First-principles data

[PBEsol on HSE06 geometries] GaN, complex formed by Mg at the Ga position and Mn at the Ga position, charge 0, spin 3/2, about Cs symmetry, nucleus: N with 1 Mn at 1.81 Å, 2 Ga at 1.97 to 1.98 Å and 1 Mg at 2.12 Å, 1.81 Å from the atom with the most spin: isotropic hyperfine parameter A_iso of ¹⁴N = -2.18 MHz, ¹⁴N anisotropic hyperfine constant b (A∥ = a + 2b) = -1.26 MHz, quadrupolar coupling constant CQ for nitrogen-14 = 1.16 MHz, ∫(ρ↑ − ρ↓) dV over the atom's Voronoi cell = 0.006 electrons
[HSE06] AlN, Pt at the Al position, charge +2, spin 1/2, about Cs symmetry, nucleus: N with 4 Al at 1.86 to 1.91 Å, 4.78 Å from the atom with the most spin, mean of 2 alike: isotropic hyperfine parameter A_iso of ¹⁴N = 2.58 MHz, ¹⁴N anisotropic hyperfine constant b (A∥ = a + 2b) = 1.08 MHz, quadrupolar coupling constant CQ for nitrogen-14 = 0.06 MHz, ∫(ρ↑ − ρ↓) dV over the atom's Voronoi cell = 0.019 electrons, local s-channel spin population (PAW-sphere projection) = 0.001 electrons, site-projected net spin of p character (PAW sphere) = 0.013 electrons
[PBEsol on HSE06 geometries] beta-Si3N4 (P63/m), Ir on Si's site, charge -1, spin 1, about Cs symmetry, nucleus: N with 3 Si at 1.71 to 1.75 Å, 4.51 Å from the atom with the most spin, mean of 2 alike (remark: the ground state is unsure): isotropic hyperfine parameter A_iso of ¹⁴N = 2.38 MHz, ¹⁴N anisotropic hyperfine constant b (A∥ = a + 2b) = 0.39 MHz, quadrupolar coupling constant CQ for nitrogen-14 = -2.15 MHz, ∫(ρ↑ − ρ↓) dV over the atom's Voronoi cell = 0.015 electrons
[HSE06] c-BN, complex formed by O at the N position and a B vacancy, charge -1, spin 1/2, about Cs symmetry, nucleus: N with 4 B at 1.56 to 1.59 Å, 2.44 Å from the atom with the most spin: isotropic hyperfine parameter A_iso of ¹⁴N = 7.23 MHz, ¹⁴N anisotropic hyperfine constant b (A∥ = a + 2b) = 2.36 MHz, quadrupolar coupling constant CQ for nitrogen-14 = 0.09 MHz, ∫(ρ↑ − ρ↓) dV over the atom's Voronoi cell = 0.037 electrons, local s-channel spin population (PAW-sphere projection) = 0.003 electrons, site-projected net spin of p character (PAW sphere) = 0.028 electrons
[PBEsol on HSE06 geometries] Si2N2O (Cmc21), complex formed by B at the Si position and B at the Si position, charge -1, spin 1/2, about C1 symmetry, nucleus: N with 1 B at 1.59 Å and 2 Si at 1.71 to 1.73 Å, 2.64 Å from the atom with the most spin: isotropic hyperfine parameter A_iso of ¹⁴N = 5.61 MHz, ¹⁴N anisotropic hyperfine constant b (A∥ = a + 2b) = 3.14 MHz, quadrupolar coupling constant CQ for nitrogen-14 = -2.12 MHz, ∫(ρ↑ − ρ↓) dV over the atom's Voronoi cell = 0.063 electrons